Computed values

[transition-state theory on rev-vdW-DF2//r2SCAN+rVV10] amorphous SiO2 with 4.1 OH per nm², carrying the product of O-H* + Ru(dmpd)2 → O-Ru(dmpd)* + Hdmpd, reaction Ru(dmpd)* + H2 → RuH(dmpd)* + H* (with that H on an atom that held the fragment), in-plane cell area 1.45 nm², pressure of the gas 10 Pa (remark: not checked against measurements; one patch of a glass that a learned potential made; the precursor's own reaction is doubtful; the product can fall back, so it assumes a further step that takes 1 s; the slab has a lower form): log10 of the net turnover frequency in s⁻¹ at 150 °C, neglecting competing reactions = -12.9, log10 of the net turnover frequency in s⁻¹ at 250 °C, neglecting competing reactions = -12.4, log10 of the net turnover frequency in s⁻¹ at 350 °C, neglecting competing reactions = -12.1, log10 of the net turnover frequency in s⁻¹ at 450 °C, neglecting competing reactions = -11.9